crystal & case & theory & remark & result \\
\hline
otherwise clean (001) surface of Si0.25Ge0.75, 2×1 reconstructed & reaction H* + H* → H2(g) (recombinative desorption) at the two atoms of one dimer (Si-H and Si-H), 2.51 nm² surface cell & r2SCAN+rVV10 & one random arrangement of the alloy & d(H–H) at the TS (bond formed) 0.99 angstrom; TS bond length of the shorter of the two Si–H bonds that are cleaved 1.66 angstrom; TS bond length of the longer of the two Si–H bonds that are cleaved 2.02 angstrom; lower bound on the size of the imaginary frequency along the reaction coordinate at the TS 886 cm-1 \\
otherwise adsorbate-free Si(001)-(2×1) slab containing rebonded SB steps & reaction H* + H* → H2(g) (recombinative desorption) at the two atoms of the upper terrace's last dimer (Si-H and Ge-H), 4.73 nm² surface cell & r2SCAN+rVV10 & the steps were kept buckled, though a level form with spins is lower in some methods & d(H–H) at the TS (bond formed) 0.97 angstrom; TS bond length of the Si–H bond that is cleaved 1.67 angstrom; TS bond length of the Ge–H bond that is cleaved 2.13 angstrom; lower bound on the size of the imaginary frequency along the reaction coordinate at the TS 752 cm-1 \\
H/GaN(0001) & reaction H* + H* → H2(g) (recombinative desorption) at two neighbouring top atoms (In-H and Ga-H), 0.75 ML H coverage, 1.05 nm² surface cell & r2SCAN+rVV10 & - & d(H–H) at the TS (bond formed) 0.85 angstrom; TS bond length of the In–H bond that is cleaved 2.28 angstrom; TS bond length of the Ga–H bond that is cleaved 1.90 angstrom; lower bound on the size of the imaginary frequency along the reaction coordinate at the TS 170 cm-1 \\
GaN (10-10) surface, otherwise clean & reaction NH3(g) + H* → NH2* + H2(g) (exchange with a surface group; the molecule's H atom bonds to the surface group's H atom, and the rest of the molecule stays on the surface) at a surface Ga atom, 1.32 nm² surface cell & r2SCAN+rVV10 & - & d(H–H) at the TS (bond formed) 0.76 angstrom; TS bond length of the N–H bond that is cleaved 2.41 angstrom; TS bond length of the Ga–H bond that is cleaved 2.34 angstrom; lower bound on the size of the imaginary frequency along the reaction coordinate at the TS 146 cm-1 \\
H-passivated Si(001)-(2×1) with +3.0% biaxial in-plane strain & reaction H* + H* → H2(g) (recombinative desorption) at the two atoms of one dimer (Si-H and Si-H), 2.51 nm² surface cell & r2SCAN+rVV10 & - & d(H–H) at the TS (bond formed) 0.94 angstrom; TS bond length of the shorter of the two Si–H bonds that are cleaved 1.70 angstrom; TS bond length of the longer of the two Si–H bonds that are cleaved 2.14 angstrom; lower bound on the size of the imaginary frequency along the reaction coordinate at the TS 764 cm-1 \\
H-covered Ge(001)-2×1, strained by −3.0% in its plane & reaction H* + H* → H2(g) (recombinative desorption) with one atom from each of two neighbouring top atoms that aren't dimerised (GeH-H and GeH-H), 2.41 nm² cell & r2SCAN+rVV10 & - & d(H–H) at the TS (bond formed) 0.77 angstrom; TS bond length of the shorter of the two Ge–H bonds that are cleaved 2.56 angstrom; TS bond length of the longer of the two Ge–H bonds that are cleaved 2.56 angstrom; lower bound on the size of the imaginary frequency along the reaction coordinate at the TS 379 cm-1 \\
otherwise pristine Si(001)-2×1 surface except for one P atom located just underneath the site & reaction H* + H* → H2(g) (recombinative desorption) at neighbouring atoms of two dimers in one row (Si-H and Si-H), 2.36 nm² surface cell & r2SCAN+rVV10 & a bare dimer is flat rather than buckled in some state; its electronic state is in doubt & d(H–H) at the TS (bond formed) 0.85 angstrom; TS bond length of the shorter of the two Si–H bonds that are cleaved 2.08 angstrom; TS bond length of the longer of the two Si–H bonds that are cleaved 2.10 angstrom; lower bound on the size of the imaginary frequency along the reaction coordinate at the TS 214 cm-1 \\
H-covered Si(001)-2×1, with one Sb atom just under the site & reaction H* + H* → H2(g) (recombinative desorption) at neighbouring atoms of two dimers in one row (Si-H and Si-H), 2.36 nm² cell & r2SCAN+rVV10 & its electronic state is in doubt & d(H–H) at the TS (bond formed) 0.92 angstrom; TS bond length of the shorter of the two Si–H bonds that are cleaved 1.86 angstrom; TS bond length of the longer of the two Si–H bonds that are cleaved 1.87 angstrom; lower bound on the size of the imaginary frequency along the reaction coordinate at the TS 449 cm-1 \\
amorphous SiO2 surface bearing 4.1 OH groups per nm² & reaction O-H* + SiH3(NSi2H6) → O-SiH2(NSi2H6)* + H2 (first ligand exchange), 1.45 nm² surface cell & r2SCAN+rVV10 & one patch of a glass that a learned potential made & d(H–H) at the TS (bond formed) 1.21 angstrom; TS distance between the Si and O atoms that become bonded 1.80 angstrom; TS distance between the H and O atoms that become bonded 1.12 angstrom; TS bond length of the shorter of the two O–H bonds that are cleaved 1.07 angstrom; TS bond length of the longer of the two O–H bonds that are cleaved 1.27 angstrom; TS bond length of the Si–H bond that is cleaved 1.69 angstrom \\
H-covered GaN(0001), with one Mg atom in the nearest like top site that isn't bonded to the site & reaction H* + H* → H2(g) (recombinative desorption) at two neighbouring top atoms (Ga-H and Ga-H), 0.75 ML H coverage, 1.05 nm² surface cell & r2SCAN+rVV10 & other bonds change too; the saddle covers only a later part of the step; the surface rearranged as it relaxed & d(H–H) at the TS (bond formed) 1.89 angstrom; TS bond length of the shorter of the two Ga–H bonds that are cleaved 1.60 angstrom; TS bond length of the longer of the two Ga–H bonds that are cleaved 3.07 angstrom; lower bound on the size of the imaginary frequency along the reaction coordinate at the TS 480 cm-1 \\
amorphous Si2N2O with 1.7 NH2, 3.4 OH and 3.4 NH per nm² & reaction N-H* + PH3 → N-PH2* + H2, 1.18 nm² cell & r2SCAN+rVV10 & one patch of a glass that a learned potential made; the slab has a lower form & H-H separation at the saddle point (bond formed in the reaction) 1.86 angstrom; P–N separation at the saddle point for the bond that forms 1.87 angstrom; d_TS(N–H) of the bond cleaved in the reaction 1.04 angstrom; d_TS(P–H) of the bond cleaved in the reaction 2.01 angstrom; lower bound for the imaginary normal-mode frequency of the first-order saddle point 238 cm-1 \\
bare W(110) & reaction H2 → H* + H* (dissociative adsorption), 1.13 nm² cell & r2SCAN+rVV10 & - & transition-state interatomic distance of the H–H bond broken in the reaction 1.15 angstrom; lower bound on the size of the imaginary frequency along the reaction coordinate at the TS 955 cm-1 \\